Calculated properties

Calculations on LiCaCuSiS4 [P21/c] with r²SCAN yield an optical dielectric constant of 5.10, a lowest zone-centre optical mode frequency of 50 1/cm and an ω_max(Γ) with LO–TO splitting of 575 1/cm. With r²SCAN, we obtain for NaVO3 [R3c] an optical dielectric constant of 5.10, a lowest zone-centre optical mode frequency of 98 1/cm, an ω_max(Γ) with LO–TO splitting of 935 1/cm and an average frequency of the IR-active modes of 193 1/cm. With HSEsol, we obtain for ZnBeTe2 [I-42d] an optical dielectric constant of 7.22, a lowest zone-centre optical mode frequency of 70 1/cm and an ω_max(Γ) with LO–TO splitting of 488 1/cm. Calculations on KHI2 [R-3m] with r2SCANh yield an optical dielectric constant of 2.61, a lowest zone-centre optical mode frequency of 40 1/cm and an ω_max(Γ) with LO–TO splitting of 1280 1/cm. Calculations on Na3Mg6Al(PO4)6 [R-3c] with r²SCAN yield an optical dielectric constant of 2.69, a lowest optical phonon frequency of 78 1/cm, an ω_max(Γ) with LO–TO splitting of 1149 1/cm and a Pekar factor 1/ε∞ − 1/ε_0 of 0.295. Calculations on TlNbO3 [Fd-3m] with r2SCANh yield an optical dielectric constant of 6.54, a lowest zone-centre optical mode frequency of -118 1/cm and an ω_max(Γ) with LO–TO splitting of 849 1/cm. With r2SCANh, we obtain for Cs4MgCd2BeAu4Te8 [C222] an optical dielectric constant of 5.27, a lowest zone-centre optical mode frequency of 12 1/cm and an ω_max(Γ) with LO–TO splitting of 394 1/cm. Calculations on KAgTa2N4 [P-3m1] with HSE06 yield an optical dielectric constant of 7.98, a lowest zone-centre optical mode frequency of 17 1/cm and an ω_max(Γ) with LO–TO splitting of 741 1/cm. With r²SCAN, we obtain for TaO(AsO4) [P4/n] an optical dielectric constant of 4.02, a lowest zone-centre optical mode frequency of 79 1/cm, an ω_max(Γ) with LO–TO splitting of 1023 1/cm and an average frequency of the IR-active modes of 254 1/cm. With r²SCAN, we obtain for CaCdF4 [I41/amd] an optical dielectric constant of 2.40, a lowest zone-centre optical mode frequency of 93 1/cm and an ω_max(Γ) with LO–TO splitting of 439 1/cm. With r2SCANh, we obtain for KBi(IO3)3(OH) [P-1] an optical dielectric constant of 3.71, a lowest zone-centre optical mode frequency of 51 1/cm and an ω_max(Γ) with LO–TO splitting of 3818 1/cm. With HSE06, on the structure from r2SCAN+U, we obtain for manganese metavanadate [P42/mnm] an optical dielectric constant of 8.43.